* stannite Cu2ZnSiS4 (I-42m), +1.6% biaxial strain in the (110) plane: DFT (r2SCAN) lattice parameter along the a axis 5.234 angstrom, unit-cell parameter c 10.65 angstrom, ρ 3.970 g/cm^3, average distance from each atom to its closest neighbor 2.218 angstrom, shortest Zn–X distance (X in the first shell) 2.353 angstrom, distance from zinc to the furthest atom in its first coordination sphere 2.384 angstrom; vs lab value: unstrained Cu2ZnSiS4 (orthorhombic wurtz-stannite, Pmn21): density = 3.97 g/cm³ (calculated from X-ray cell)
* Mg₃Hg₃Se₅Te (P3m1, no. 156): DFT (PBEsol) lattice parameter along the a axis 4.335 angstrom, unit-cell parameter c 21.05 angstrom, ρ 5.803 g/cm^3, average distance from each atom to its closest neighbor 2.623 angstrom